DFT results

r2SCAN+rVV10 predicts that Sn$_{2}$SiGeSe$_{8}$ in P$\bar{1}$ (remark: doubtful: it includes the strain energy of another functional's geometry) has an energy of mixing from SnGeSe4 and SnSiSe4 in the C2/m structure of -0.113 meV/atom.